LaYCuZn [F-43m] by AM05 → formation energy from the elements -0.1 eV atom⁻¹
Sb₂TlO₄F [C2/m, monoclinic] by SevenNet-0 (machine-learned potential) → formation energy from the elements -1.2 eV atom⁻¹